vdW-DF-C09 predicts that a neutral O interstitial in BaAg2Al2 (space group P4/nmm) (30-atom cell) has an electronic density of states near the Fermi level (within about 0.4 eV) of 0.504 states/eV per atom.
r2SCAN+SOC predicts that neutral H_i in La3ScO (space group Pm-3m) (35-atom host supercell) has an electronic density of states near the Fermi level (within about 0.4 eV) of 0.916 states/eV per atom.
PBEsol+SOC predicts that neutral V_H (site 1 of 3) in LiH3NI (space group P21) (24-atom host supercell) has a computed maximum bandgap in the neighbourhood of the Fermi energy of 2.901 eV and a computed gap between the highest occupied and lowest unoccupied levels of 0.577 eV.
GFN1-xTB (tight binding) gives Nb3Mo9S6As2Se16 (space group P321) (middle dopant pair) an electronic density of states near the Fermi level (within about 0.4 eV) of 0.517 states/eV per atom.
r2SCAN predicts that Y2Ge3N4O3 (space group P-421m) has an enthalpy of formation of -1.6 eV atom⁻¹.
LDA predicts that a two-dimensional structure of Sb2Se2S (remark: doubtful) has a directionally averaged hole effective mass (harmonic mean) of 0.611 mₑ.
PBEsol gives Co3NiGe8 (space group C2) an electronic density of states near the Fermi level (within about 0.4 eV) of 0.331 states/eV per atom.
PBEsol predicts that the (11-20) NbV2C2 surface (space group R-3m) (7.5 Å thin film) has an electronic density of states near the Fermi level (within about 0.2 eV) of 0.603 states/eV per atom, a spin polarisation of the electronic states near the Fermi level of 2.07 % and a largest single-site spin moment (m_max) of 0.382 μB.
HSE06 gives a neutral Zn-on-Hg antisite in HgZnTe2 (space group Pna21) (32-atom cell) a computed maximum bandgap in the neighbourhood of the Fermi energy of 1.090 eV and a computed gap between the highest occupied and lowest unoccupied levels of 1.090 eV.
HSE06 predicts that neutral V_Ti (next to 2 Sn and 10 Ti) in Ti8Sn (space group I4/mmm) (27-atom host supercell) has an electronic density of states near the Fermi level (within about 0.4 eV) of 0.736 states/eV per atom.
optB88-vdW gives Pt2PdGe (space group Fmmm) an electronic density of states near the Fermi level (within about 0.4 eV) of 0.366 states/eV per atom.
r2SCAN predicts that the (11-20) NiAl5 surface (space group P-3m1) (4.2 Å thin film) has a work function φ of 4.4 eV.
PBEsol predicts that the (010) Sr2CaGa2Ge2 surface (space group Immm) (6.9 Å thin film) (remark: doubtful) has an electronic density of states near the Fermi level (within about 0.2 eV) of 0.573 states/eV per atom.
PBEsol gives neutral V_Ni in TiCo2NiSi5 (space group P3m1) (36-atom cell, μ_i = μ_i(pure element)) a formation energy E_f of 2.7 eV.
HSE06 gives the (100) Cd4HgS4Se surface (space group Imm2) (8.3 Å thin film) a computed bandgap of 2.1 eV.
PBEsol predicts that a thin film exposing the (001) face of Rh3Ni4 (roughly 12 Å in thickness, corresponding to a {100} face of the cubic parent) has a spin polarisation of the electronic states near the Fermi level of -28.21 % and a largest single-site spin moment (m_max) of 0.747 μB.
LDA gives Y2PdGa (space group P4/mmm) a computed bandgap of 0.0 eV.
PBEsol gives P_O (next to 4 Ca and 2 Sr) in SrCa4O5 (space group C2/m) (1 in every 15 substituted) a total spin magnetic moment of the cell of 1 μB and a largest single-site spin moment (m_max) of 0.498 μB.
r2SCAN+rVV10 predicts that Bi_Po in polonium dioxide (PoO2) (space group Fm-3m) (1 in every 16 substituted) has a total spin magnetic moment of the cell of 1 μB and a largest single-site spin moment (m_max) of 0.159 μB.
HSE06 predicts that the (100) Na5HCl4 surface (space group I4/mmm) (5.9 Å thin film) has a slab thickness between the outermost nuclei of 4.005 Å and a shortest interatomic contact of 2.480 Å.
LDA predicts that a thin film exposing the (10-10) face of Cu5Al (thickness ≈ 8 Å, indexed as {11-20} in the underlying hexagonal cell) has an electronic density of states near the Fermi level (within about 0.2 eV) of 0.333 states/eV per atom.
r2SCAN gives a neutral Ga-on-Ge antisite (site 2 of 3) in La2Cu3GaGe4 (space group P-4m2) (30-atom cell) an electronic density of states near the Fermi level (within about 0.4 eV) of 0.262 states/eV per atom.
optB88-vdW predicts that the (11-20) surface of Hf4InGaN2 (space group P-6m2) (4.8 Å film) has a work function φ of 3.8 eV.
HISS+SOC gives a thin film exposing the (100) face of IrZn8 (~8 Å slab cut parallel to {110} of the cubic parent structure, with Cd occupying the outermost Zn sites) (remark: doubtful) an electronic density of states near the Fermi level (within about 0.2 eV) of 0.281 states/eV per atom.